[PBE] In2GaAl3N6 [No. 8], biaxial ε∥ = +1.5%, (001) plane: me* = 0.17 m₀
[RPBE] Sr4Sb2O [No. 139], constrained to the Ca4Sb2O lattice: hole conductivity effective mass (directional harmonic mean) = 0.259 m₀
[PBEsol] natroxalate (NaCO2), -1% [010] uniaxial strain: E_strained − E_unstrained = 0.305 meV per atom, uniaxial stress (+ tensile, − compressive) = -0.760 GPa
[LDA] CaF2-type cobalt disilicide, +3% [110] uniaxial strain (remark: without LO-TO splitting): highest-frequency Γ mode without LO–TO splitting = 362 1/cm
[PBEsol] ZnCd2F2Br4 [No. 47]: formation energy per atom = -1.24 eV/atom
[r2SCAN] IrRuSi2 [Pmn21] (remark: doubtful: it includes the strain energy of another functional's geometry): formation energy per atom = -0.69 eV/atom
[PBE+D3(BJ)] WMo2SnSe8 [No. 187]: volume per atom = 20.9 Å³/atom
[PBE] ordered AlP0.4As0.6 [No. 160], biaxial ε∥ = +0.5%, (0001) plane (remark: without LO-TO splitting): highest-frequency Γ mode without LO–TO splitting = 439 1/cm